[mBEEF] InS (Pnnm), Rh substituting for S, 1 in 16 (remark: doubtful: it includes the strain energy of another functional's geometry): substitution energy = 3.29 eV
[SevenNet-0 (machine-learned potential)] VCr2CoRh4 (I4/mmm): B0 = 214 GPa
[vdW-DF2] hcp Co (P63/mmc, hexagonal), substitutional Ti, 6.25% Ti (remark: doubtful): density of states within about 0.4 eV of the Fermi energy = 1.188 states/eV per atom, spin polarization near the Fermi level = -27.15 %, net spin magnetic moment per cell = 19.56 Bohr magnetons, largest on-site spin moment = 1.442 Bohr magnetons
[r²SCAN+SOC] orthorhombic Ir5Rh3 (Cmmm, orthorhombic), Ag replacing Rh (next to 10 Ir and 2 Rh), 1 in 12 (remark: doubtful: it includes the strain energy of another functional's geometry): substitution energy = 1.66 eV
[GGA-PBEsol] Ba2Zn2Al (C2/m), Ag substituting for Zn (9-fold site), 1 in 12: a-axis length = 11.34 Å, cell parameter along the b axis = 4.895 Å, c = 11.44 Å, ⟨dNN⟩ (dopant site, 2-fold coordination) = 2.660 Å, change in cell volume per atom = 0.549 %
[r²SCAN] tetragonal CaMg6VO8 (P4/mmm, tetragonal), neutral missing O atom (next to 1 Ca and 5 Mg), 32-atom cell: average outward relaxation of the first-neighbor shell around the defect = 0.015 Å, maximum host-atom displacement = 0.035 Å
[optB88-vdW] Pd2B (Pnnm), (010) surface, 7.6 Å film (remark: doubtful: it includes the strain energy of another functional's geometry): surface energy per unit area = 1.83 J m⁻²
[vdW-DF3-opt1] SrScP, film, in (100) orientation,, about 10 Å thick (on the ordered crystal's own axes), with Sn for the outermost Sc: calculated VBM–CBM gap = 0.00 eV